Formula, Case, Method, Length of the defect's C-C bond [Å], net spin magnetic moment [μ_B]
4H-SiC, "C self-interstitial (C_i), 4H, q = -2, C1 defect symmetry", r²SCAN, 1.472, 0